- CuAu-ordered GaAlN2 (space group P-4m2), at 16 GPa: PBEsol mean atomic volume 10.2 Å³ per atom
- PtRuMoTa (space group #47): PBEsol incompressibility 290 GPa
- VTaW2C4 (space group #166): PBEsol elastic stiffness constant C33 568.7 GPa, elastic stiffness constant C44 255.7 GPa, Poisson's ratio (Hill) 0.257, longitudinal sound speed in the polycrystalline material 6.901 km s⁻¹, S-wave velocity of the polycrystalline material 3.947 km s⁻¹, Debye temperature from elastic constants 604.9 K
- Li2Ni3Ba (space group #191): PBEsol+DMFT largest persistent d-electron local moment in the paramagnet 0.097 μ_B, highest instantaneous on-site magnetic moment of the d electrons 0.920 μ_B, mass enhancement factor 1.451
- ordered Na0.5Li0.5BeAs (space group #164): PBEsol E_form -0.41 eV per atom
- ordered In0.6Ga0.2Al0.2P (space group #8): LDA mean atomic volume 22.7 Å³ per atom
- ordered K0.25Rb0.75SrBi (space group #107): optB88-vdW theoretical direct band gap 0.738 eV
- cadmium cyanamide (space group #166), +1.6% biaxial strain in (11-20), no Poisson relaxation: PBEsol theoretical direct band gap 2.309 eV